## S2Se2SnTi (Pm), nanosheet, 3L
LDA results
computed band gap: 0.00 eV

## InN2Sc (P4/mmm), carbon-for-nitrogen substitution (C_N) (next to 2 In and 4 Sc), substituted fraction x = 1/16
PBEsol results
substitution energy: 3.56 eV

## AsBeLi (100) surface (P4/nmm), film thickness 3.7 Å
PBE results
remark: doubtful: it includes the strain energy of another functional's geometry
surface energy: 0.54 J/m²

## ZrTi2N3 (Immm), (010) surface, 8.8 Å film
PBEsol results
density of states within about 0.2 eV of the Fermi energy: 0.493 states/eV per atom

## LiI (Fm-3m), (001) surface, 14.8 Å film
MACE-MPA-0 (machine-learned potential) results
surface energy: 0.09 J/m²

## S2Se2SnZr (P2/m), nanosheet, 2L
PBE+D3(BJ) results
nearest-neighbor distance averaged over all atoms: 2.607 Å
height difference Δz between the highest and lowest atoms: 9.190 Å
average layer spacing d_avg: 5.939 Å

## Ge3Sn (Fmm2), arsenic-for-tin substitution (As_Sn), substituted fraction x = 1/8
AM05 results
remark: doubtful
density of states within about 0.4 eV of the Fermi energy: 0.138 states/eV per atom

## Br2Cl4CsRbSn (I-4m2)
PBE results
mean atomic volume: 34.6 A^3/atom

## Cu2Ni3 (110) surface (I4/mmm), film thickness 7.0 Å
PBEsol results
electron work function: 4.91 eV

## L11 CuPt (11-20) surface (R-3m), film thickness 5.5 Å
LDA results
remark: doubtful: the k-mesh, or the interpolation on it, may be too coarse
density of states within about 0.2 eV of the Fermi energy: 0.724 states/eV per atom

## CSi (I-4m2), boron-for-carbon substitution (B_C), +1% (001) epitaxial strain, dopant fraction 1/27
PBEsol results
lattice constant a: 3.113 Å
cell parameter along the c axis: 4.344 Å
average nearest-neighbor distance at the 4-coordinate dopant site: 1.943 Å
relative change in volume per atom: 0.377 %

## TaNbC2 (P-6m2)
PBE results
lattice constant a: 3.712 Å
cell parameter along the c axis: 4.426 Å
D_calc: 9.364 g/cc
nearest-neighbor distance averaged over all atoms: 2.143 Å
closest atom–atom distance: 2.143 Å

## Al2As3B (P3m1), silicon-for-arsenic substitution (Si_As) (next to 1 B), substituted fraction x = 1/12
PET-MAD-S 1.6 (machine-learned potential) results
substitution energy: 1.82 eV

## CoCu2Ni2 (110) surface (I4/mmm), film thickness 6.9 Å
EAM (force field) results
surface energy: 1.76 J/m²

## Al5GaN6 (P3m1), neutral vacancy on the nitrogen sublattice (V_N) (site 1 of 6), periodic cell with 48 atoms
PBEsol results
remark: doubtful
total magnetization of the cell: 0.376 μ_B
max. atomic spin moment m_s: 0.021 μ_B

## BaClPSn (R3m)
PET-MAD-S 1.6 (machine-learned potential) results
remark: doubtful: it includes the strain energy of another functional's geometry
formation energy per atom: -1.34 eV per atom

## Janus PtSSe (P3m1), nanosheet, 4L
LDA results
remark: doubtful
electron work function: 5.84 eV

## CNTi2 (R-3m), fluorine-for-nitrogen substitution (F_N), substituted fraction x = 1/7
AM05 results
density of states within about 0.4 eV of the Fermi energy: 0.321 states/eV per atom

## fcc Ni (001) surface, film thickness 8.8 Å
PBE results
surface energy: 2.22 J/m²
measured: Ni (Fm-3m): mean surface energy 2.28 J/m² (solid-vapor surface)

## AlGa5N6 (P31m)
PBEsol results
D_calc: 5.669 g/cc
nearest-neighbor distance averaged over all atoms: 1.923 Å
lattice constant a: 5.490 Å
cell parameter along the c axis: 5.157 Å
mean Al–neighbor distance (4 nearest neighbors): 1.894 Å
mean Ga–neighbor distance (4 nearest neighbors): 1.948 Å

## In2STe2 (Cm)
PBEsol+D3 results
density of states within about 0.4 eV of the Fermi energy: 0.147 states/eV per atom

## Al2S6Zn3 (R3), nitrogen-for-sulfur substitution (N_S) (site 3 of 4), substituted fraction x = 1/18
MACE-MPA-0 (machine-learned potential) results
substitution energy: 2.84 eV

## OPb (Pmn2_1), nanosheet, 4L
LDA results
electron affinity χ: 3.17 eV

## BrInSb2Se4, nanosheet
HSE06 results
computed band gap: 1.72 eV